Computed values

B3LYP-D4/C-PCM with no outer waters predicts that aqueous [Au(SO3)(H2O)]⁻ (linear, singlet, ligand bound by 1 S; ligand, in any protonation state: sulfite) has a r(Au–S_lig) of 2.272 Å and an Au–OH2 bond length of 2.169 Å.